KNCO (R3m), (11-20) surface, 8.3 Å film by BLYP -> surface energy per unit area 0.19 J m-2
Cs2VF4 (I4/mmm), (100) surface, 10.6 Å film by HSE (remark: not the ground state) -> surface energy per unit area 0.35 J m-2
TiW2 (I4/mmm), (100) surface, 11.0 Å film by EAM (force field) -> surface energy per unit area 2.41 J m-2
MgRuNiAl (F-43m), (110) surface, 12.6 Å film by HSE12 (remark: doubtful: it includes the strain energy of another functional's geometry) -> surface energy per unit area 2.04 J m-2
Ti-Ta-Mo compound Ti2TaMo6 (C2/m), (001) facet, 8.2 Å slab by r²SCAN -> surface energy per unit area 2.96 J m-2
Rh-Al compound Rh4Al (I4/m), (110) facet, 4.2 Å slab by HSE (remark: doubtful: it includes the strain energy of another functional's geometry) -> surface energy per unit area 2.57 J m-2
Ca2MgO3 (P-3m1), (11-20) surface, 9.7 Å film by MACE-MPA-0 (machine-learned potential) -> surface energy per unit area 1.38 J m-2
Hg2Zn2SeTe3(11-20) surface (P3m1), 4.4 Å slab by PET-OMAD-S (machine-learned potential) -> surface energy per unit area 0.18 J m-2
Ba4PBiO(100) surface (I4mm), 12.8 Å slab by HISS+SOC (remark: doubtful: it includes the strain energy of another functional's geometry) -> surface energy per unit area 0.55 J m-2
BaInAs (Pnma), (100) surface, 7.8 Å film by HSE (remark: doubtful: it includes the strain energy of another functional's geometry) -> surface energy per unit area 0.72 J m-2
Zr2PdH2 (I4/mmm), (100) surface, 4.7 Å film by r²SCAN+D3(BJ)-ATM -> surface energy per unit area 1.98 J m-2
titanium cobalt arsenide (TiCoAs) (Pnma), (010) facet, 7.3 Å slab by GGA-PBEsol -> surface energy per unit area 2.41 J m-2